Calculated properties

Within non-spin-polarized r2SCAN+rVV10//rev-vdW-DF2 in VASP, CHCHO* dissociation into HCO* and CH* on Ru(0001) (remark: the same calculation in rev-vdW-DF2 missed its lab check; these minima needn't be the lowest) is found to have a forward barrier height from the neighbouring reactant-side minimum to the transition state of 0.392 eV and a reverse Ea from the product-side minimum next to the TS of 0.667 eV.

the reaction CHC(O)CHC(C)O* → CC(O)CHC(C)O* + H* on Mo(111) was studied in non-spin-polarized r2SCAN+rVV10//rev-vdW-DF2 (remark: the same calculation in rev-vdW-DF2 missed its lab check; these minima needn't be the lowest), where its forward barrier height from the neighbouring reactant-side minimum to the transition state equals 0.018 eV and its reverse Ea from the product-side minimum next to the TS equals 0.889 eV.

Within non-spin-polarized r2SCAN+rVV10//rev-vdW-DF2 in VASP, the reaction Ta(N(CH3)2)(NH)* → Ta(NH)* + N(CH3)2* on ε-TaN(10-11) (remark: the same calculation in rev-vdW-DF2 missed its lab check; these minima needn't be the lowest) is found to have a forward barrier height from the neighbouring reactant-side minimum to the transition state of 0.811 eV and a reverse Ea from the product-side minimum next to the TS of 0.341 eV.

the reaction Al(acac)Cl* → AlCl* + acac* on IrAl(110) (acac: acetylacetonate) was studied in non-spin-polarized r2SCAN+rVV10//rev-vdW-DF2 (remark: the same calculation in rev-vdW-DF2 missed its lab check; these minima needn't be the lowest), where its forward barrier height from the neighbouring reactant-side minimum to the transition state equals 0.769 eV and its reverse Ea from the product-side minimum next to the TS equals 0.101 eV.

Within non-spin-polarized r2SCAN+rVV10//rev-vdW-DF2 in VASP, the reaction CNH* → NH* + C* on Rh(111) (remark: the same calculation in rev-vdW-DF2 missed its lab check; these minima needn't be the lowest) is found to have a forward barrier height from the neighbouring reactant-side minimum to the transition state of 1.367 eV and a reverse Ea from the product-side minimum next to the TS of 0.320 eV.

the surface reaction SiHCl2(a) → SiCl2(a) + H(a) over NbSi2(10-12) was studied in non-spin-polarized r2SCAN+rVV10//rev-vdW-DF2 (remark: the same calculation in rev-vdW-DF2 missed its lab check; these minima needn't be the lowest), where its forward barrier height from the neighbouring reactant-side minimum to the transition state equals 0.302 eV and its reverse Ea from the product-side minimum next to the TS equals 0.287 eV.

the reaction COH* → OH* + C* on NiSi(111) was studied in non-spin-polarized r2SCAN+rVV10//rev-vdW-DF2 in VASP (remark: the same calculation in rev-vdW-DF2 missed its lab check; these minima needn't be the lowest), where its forward barrier height from the neighbouring reactant-side minimum to the transition state equals 0.168 eV and its reverse Ea from the product-side minimum next to the TS equals 1.315 eV.